Calculated properties

crystal; symmetry; method; lattice constant a [Å]; lattice constant b [Å]; lattice constant c [Å]
Fe2TiO4; Imma, No. 74; PBE+U; 5.940; 6.013; 9.000